Crystal  Space group  Case  Method  Remark  Substitution energy [eV]
Y5Zr3N8  R-3m  Bi substituting for Zr, 1 in 6  r2SCAN  -  6.37
orthorhombic SiO2  Ama2, #40  sulfur replacing oxygen (SO) (site 1 of 3), substituted fraction x = 1/32  r2SCAN+rVV10  -  3.68
trigonal Ta2TiC3  P-3m1, #164  chlorine replacing carbon (ClC) (site 4 of 4), substituted fraction x = 1/24  PBEsol  -  3.09
3R-AgAlO2  -  phosphorus replacing aluminum (PAl), substituted fraction x = 1/7  PBEsol  -  4.70
cubic Sc3AlO  Pm-3m, #221  zinc replacing aluminum (ZnAl), substituted fraction x = 1/8  HSE06  -  0.12
Nb2AsP  C2  W substituting for Nb (site 3 of 5), 1 in 16  PET-OMAD-S (machine-learned potential)  -  1.25
Zr2InAl  I4/mmm  Cd substituting for Al, 1 in 8  MACE-MPA-0 (machine-learned potential)  -  0.44
In2PBi  I-42d  Sn substituting for Bi, 1 in 8  PBEsol  -  0.50
FeSi2  P4/mmm  Zr substituting for Fe, 1 in 8  MACE-MPA-0 (machine-learned potential)  -  2.32
rhombohedral Mg2TiIn3S8  R-3m, #166  bismuth replacing magnesium (BiMg), substituted fraction x = 1/4  HSE06  -  4.22
ZrIrSn  P-62c  Ga substituting for Sn, 1 in 12  HSE06  -  -0.24
chalcopyrite ZnSnP2  -  nitrogen replacing phosphorus (NP), substituted fraction x = 1/16  HSE06  -  1.53
Co3Si  P63/mmc  Ta substituting for Co, 1 in 18  PBEsol  -  0.08
tetragonal Hf4TiC5  I4/m, #87  scandium replacing titanium (ScTi), substituted fraction x = 1/4  PET-OMat-S (machine-learned potential)  -  0.61
Ca3Cu2Zn2Sb4  P-3m1  Cd substituting for Zn, 1 in 6  SevenNet-l3i5 (machine-learned potential)  -  0.06
Pt4S3Se3Te2  P1  Sb substituting for Te (site 1 of 2), 1 in 4  rVV10  -  0.13
Y4Ag3Zn  P4/mmm  Au substituting for Zn, 1 in 4  r2SCAN  -  -1.02
trigonal RhGe4  P3_121, #152  indium replacing germanium (InGe) (site 1 of 3), substituted fraction x = 1/24  HSE06  -  0.17
orthorhombic YAlC  Cmcm, #63  germanium replacing aluminum (GeAl), substituted fraction x = 1/12  HSE06  doubtful  0.72
tetragonal Ge2Si3  I4_1, #80  boron replacing silicon (BSi) (next to 1 Ge and 3 Si), substituted fraction x = 1/24  LDA  doubtful: it includes the strain energy of another functional's geometry  0.71
tetragonal SrMg2In9  P4/mmm, #123  gold replacing magnesium (AuMg), substituted fraction x = 1/8  LDA  doubtful: it includes the strain energy of another functional's geometry  0.40
hexagonal ZrPtGe  P6_3mc, #186  gallium replacing germanium (GaGe), substituted fraction x = 1/12  PBEsol  -  -0.12
ilmenite-type ZnTiO3  R-3  Rh substituting for Ti, 1 in 8  MACE-MPA-0 (machine-learned potential)  -  7.35
spinel Lu2FeS4  -  selenium replacing sulfur (SeS), substituted fraction x = 1/16  MACE-MPA-0 (machine-learned potential)  -  0.35
Rh3Ni2CuAl6  C2/m  Ag substituting for Rh (site 1 of 2), 1 in 9  PET-OMAD-S (machine-learned potential)  -  2.27
tetragonal Y2Cu3Zn4Al  P-4m2, #115  lead replacing aluminum (PbAl), substituted fraction x = 1/4  WC  doubtful: it includes the strain energy of another functional's geometry  0.99
tetragonal ZnTa2O6  P4_2/mnm, #136  sodium replacing tantalum (NaTa), substituted fraction x = 1/8  PBEsol  -  12.72
Mg2Pt6B  Fm-3m  Ag substituting for Mg, 1 in 8  optPBE-vdW  doubtful: it includes the strain energy of another functional's geometry  2.56
tetragonal NaGaGeO4  I-4, #82  aluminum replacing gallium (AlGa), substituted fraction x = 1/5  HSE06  doubtful: it includes the strain energy of another functional's geometry  -3.03
orthorhombic Mg3V2O8  Cmce, #64  calcium replacing magnesium (Ca_Mg) (site 2 of 2), substituted fraction x = 1/6  HSE06  -  -0.41
rhombohedral Ga2Al5P4As3  R3m, #160  nitrogen replacing phosphorus (NP) (site 3 of 4), substituted fraction x = 1/16  PBEsol  -  0.12
orthorhombic Sr2Rh4Sn3Sb  C222, #21  lead replacing tin (PbSn) (5-fold site), substituted fraction x = 1/9  PET-OMat-S (machine-learned potential)  -  0.89